{"formula": "atomic layer deposition (thermal) of cobalt on Co(0001) from the amidinate Co(iPr-amd)2 and then H₂O", "case": "doses: 10 Pa for 2 s then 100 Pa for 10 s, with 5 s purges, iPr-amd: N,N'-diisopropylacetamidinate", "xc": "a mean-field microkinetic model on r2SCAN+rVV10//rev-vdW-DF2 (worse than guessing on published processes)", "remark": "this model missed its lab check; the precursor already loosens a ligand as it lands; the model has no sink for the precursor's carbon, so any that stays limits growth; no sign that the precursor is stable; the precursor may be bound too weakly, as this method favours another spin; saturation is unsure, as dense layers rebuild the surface", "T_max of the ALD window (temperature scan from 50 to 400 °C) [°C]": 400}
{"formula": "thermal ALD of nickel on a Ni(111) surface from Ni(iPr-dad)2 (iPr-dad = 1,4-diisopropyl-1,4-diazabutadiene) followed by O₂ and then NH₃", "case": "doses: 10 Pa for 2 s then 100 Pa for 10 s then 100 Pa for 10 s, with 5 s purges, iPr-dad: 1,4-diisopropyl-1,4-diazabutadiene", "xc": "a mean-field microkinetic model on rev-vdW-DF2 (worse than guessing on published processes)", "remark": "this model missed its lab check; may miss an oxide, with no Hubbard U; the model has no sink for the precursor's carbon, so any that stays limits growth; no sign that the precursor is stable; saturation is unsure, as dense layers rebuild the surface; the precursor may go on decomposing, so the real window may end far lower; the film may be impure", "T_max of the ALD window (temperature scan from 50 to 400 °C) [°C]": 400}
{"formula": "thermal-mode ALD Ru on Ru(101̄1) (precursor: Ru(1,3-CHD)(CO)₃, co-reactant: O₃)", "case": "doses: 10 Pa for 2 s then 100 Pa for 10 s, with 5 s purges, chd: 1,3-cyclohexadiene", "xc": "a mean-field microkinetic model on rev-vdW-DF2 (worse than guessing on published processes)", "remark": "this model missed its lab check; the precursor already loosens a ligand as it lands; the model has no sink for the precursor's carbon, so any that stays limits growth; no sign that the precursor is stable; saturation is unsure, as dense layers rebuild the surface; rests on which adsorbates are assumed to crowd each other; the precursor may go on decomposing, so the real window may end far lower; the film may be impure; by-products leave only because the model's crowding weakens their binding", "T_max of the ALD window (temperature scan from 50 to 400 °C) [°C]": 75}
{"formula": "thermal ALD of Rh on Rh(211) using Rh(hfac)(CO)₂ followed by N₂H₄", "case": "doses: 10 Pa for 2 s then 100 Pa for 10 s, with 5 s purges, hfac: hexafluoroacetylacetonate", "xc": "a mean-field microkinetic model on optB88-vdW//rev-vdW-DF2 (worse than guessing on published processes)", "remark": "this model missed its lab check; every site acts as a step edge in the model; the precursor already loosens a ligand as it lands; the model has no sink for the precursor's carbon, so any that stays limits growth; no sign that the precursor is stable; the window has gaps", "T_max of the ALD window (temperature scan from 50 to 400 °C) [°C]": 400}
{"formula": "thermal ALD of Ir on Ir(100) using Ir(hfac)(CO)₂ followed by H₂O", "case": "doses: 10 Pa for 2 s then 100 Pa for 10 s, with 5 s purges, hfac: hexafluoroacetylacetonate", "xc": "a mean-field microkinetic model on RPBE//rev-vdW-DF2 (worse than guessing on published processes)", "remark": "this model missed its lab check; the model has no sink for the precursor's carbon, so any that stays limits growth; no sign that the precursor is stable", "T_max of the ALD window (temperature scan from 50 to 400 °C) [°C]": 400}